Computed values

Q: What does r²SCAN+rVV10 give for the free-standing (110) film of zinc blende GaN (F-43m) that is 10 cation layers thick (Miller indices referred to a 4.5 × 4.5 × 4.5 Å cell, 2×2 surface cell, 3 HF adsorbed per 57 Å² cell on each surface) (remark: not checked against measurements)?
A: The surface energy (mean of both faces, relative to the crystal and free HF at 0 K) is 0.0 J/m², the energy relative to the bulk wurtzite (P63mc) phase and free HF at 0 K is 11.8 meV per cation, the energy of the crystal that it was cut from relative to the bulk wurtzite (P63mc) phase is 13.6 meV per cation and the energy change from the bare film (per HF taken up, negative if favorable) is -2.704 eV.

Task: estimate the r²SCAN+rVV10 on r²SCAN geometries result for the recoil ejection of N from the surface of F-covered AlN(0001), θ = 0.75 per top Al atom (N atom 2.23 Å below the topmost atom, with 4 N-Al bonds to the surface, recoil along the outward surface normal, 1.00 nm² cell, 0 K) (remark: not checked against measurements).
Answer: frozen-atom removal energy (to take neutral N far away with every atom frozen) 11.19 eV

Task: estimate the r²SCAN+rVV10 result for the band of the N-H stretch of weakly hydrogen-bonded NH bonded to two Si (2 modes per cell) at the reacting site before the step N-H* + SiCl4 → N-SiCl3* + HCl on β-Si₃N₄(0001) functionalized with NH₂ at 6.0/nm² and NH at 6.0/nm² (1.5 nm² per periodic cell).
Answer: mean length of the stretching bonds 1.021 Å, Cartesian force constant between the bond's two atoms (along the bond) 38.1 eV/Å² and hydrogen-bond length from H to N 2.24 Å

Q: What does LAK with a full core hole on r²SCAN geometries give for an O atom (of a hydroxyl; neighbours Zn at 1.96 Å (which has 5 O), Zn at 2.02 Å (4 O), Zn at 2.03 Å (4 O); H at 0.968 Å; 0.97 Å from the defect) at interstitial H (charge +1; as a hydroxyl; nearest metals Zn at 2.5 Å, Zn at 2.6 Å, Zn at 2.6 Å, Zn at 2.7 Å and Zn at 2.9 Å) in a-In-Zn-O (cation ratio In:Zn = 1:2) (1 eV broadening, energies calibrated against the measured ZnO peak) (remark: not checked against measurements; a learned potential made the glass)?
A: The peak cross-section of the O K-edge absorption (1st of 4 peaks) is 1.07 Mb, the peak cross-section of the O K-edge absorption (2nd of 4 peaks) is 1.09 Mb, the peak cross-section of the O K-edge absorption (3rd of 4 peaks) is 0.59 Mb and the peak cross-section of the O K-edge absorption (4th of 4 peaks) is 0.52 Mb.

Task: estimate the DFT (r2SCAN) result for a defect pair of a Ge substitutional on Al and an O interstitial in alpha-alumina (R3̄c) (charge-state-specific ground-state geometry) (remark: the pair may not be bound; not checked against measurements).
Answer: transition level above valence band (+1/-1) 2.88 eV, pressure coefficient of the transition level's height above the valence band (+1/-1) 3 meV/GPa and pressure coefficient of the transition level's depth below the conduction band (+1/-1) 47 meV/GPa

Q: What does hybrid DFT (HSE06) give for interstitial Cr in alpha-germanium (at the measured lattice, charge +1, spin 5/2, about Td symmetry, nucleus: Ge with 4 Ge at 2.45 to 2.51 Å and 1 Cr at 2.86 Å, 2.86 Å from the atom with the most spin, mean of 6 alike)?
A: The net spin on the atom (in its Voronoi cell) is 0.042 electrons, the net s spin on the atom (in its PAW sphere) is 0.001 electrons, the net p spin on the atom (in its PAW sphere) is 0.007 electrons and the net d spin on the atom (in its PAW sphere) is 0.004 electrons.

Task: estimate the binary-encounter-Bethe (BEB) theory on G0W0 levels//ωB97X-D3(BJ) result for gaseous InMePh (name: methyl(phenyl)indium) (remark: this method missed its lab check).
Answer: peak total electron-impact ionization cross section 22.6 Å²

Q: What does r²SCAN on HSE06 geometries give for Al on Mg's site next to Ti on Mg's site in MgO (Fm-3m) (charge 0, spin 3/2, about C2v symmetry, nucleus: O with 5 Mg at 2.00 to 2.10 Å and 1 Ti at 2.23 Å, 2.23 Å from the atom with the most spin, mean of 2 alike, the lower in isotropic coupling's size of 2 such) (remark: in a test radical the isotropic part was over 25% off the all-electron value)?
A: The isotropic ¹⁷O hyperfine coupling a is -6.06 MHz and the axial ¹⁷O hyperfine coupling b (A∥ = a + 2b) is 1.18 MHz.